First-principles data

We ran r²SCAN molecular dynamics on the Sb PKA in GaSb (F-43m, no. 216) (PKA coordinated by 4 Ga, 144-atom supercell, 0 K, recoil direction [0.17 -1 0.01], 48° from the direction to a bonded neighbor, impact parameter 1.8 Å with the Ga atom 4.8 Å ahead, single trajectory, PKA energy 15.7 eV) and found that its residual Ga vacancy count is 0.00, its residual Sb vacancy count is 0.00, its final N_int + N_off-site + N_antisite is 2, its number of replacement atoms (excluding antisites) is 0.00 and its final PKA displacement is 2.4 angstrom.